First-principles data

Task: estimate the MS-B86bl result for Zr₃Nb₃N₄O₆ in Amm2, no. 38 (remark: doubtful: the average over energy may be far from the value at the Fermi level itself, and can even change the other way).
Answer: DOS near EF (about ±0.4 eV) 0.344 states/eV per atom

Q: What does r2SCAN+SOC give for the Sc-Ru-Rh compound Sc₆Ru₃Rh₂ in Immm, no. 71?
A: The DOS near EF (about ±0.4 eV) is 0.547 states/eV per atom.

Q: What does DFT (LDA) give for Zr₃PtNiAgAl₃ in P-62m, no. 189 (remark: doubtful: it includes the strain energy of another functional's geometry)?
A: The ΔE relative to the P-6 configuration is -1.271 meV atom⁻¹.

Q: What does DFT-PBEsol give for Y2PdMn3Ga4 in P-4m2?
A: The DOS near EF (about ±0.2 eV) is 0.758 states/eV per atom, the DOS spin polarization near EF is -23.69 %, the Hill-averaged shear modulus GH is 32.68 GPa, the VRH-averaged elastic modulus E is 88.06 GPa, the elastic stiffness constant C11 is 116.8 GPa and the elastic stiffness constant C12 is 73.95 GPa.

Task: estimate the DFT-PBEsol result for ErAuCu4 in F-43m.
Answer: highest spin magnetic moment among all atomic sites 2.594 μB

Task: estimate the OFR2 result for PdAu₂F₅ (palladium gold fluoride) in C2/m, no. 12 (remark: doubtful).
Answer: DOS near EF (about ±0.2 eV) 0.306 states/eV per atom

Task: estimate the WC result for Tl₂LiCrH₆ (thallium lithium chromium hydride) in P-3m1, no. 164.
Answer: min. optical phonon freq. at Γ (imag. as negative) 26.78 cm-1

Q: What does rMS-RPBEl give for the Ca-Ti-Pt compound CaTiPt₆ in P4/mmm, no. 123 (remark: doubtful: it includes the strain energy of another functional's geometry)?
A: The formation enthalpy is -0.73 eV/atom.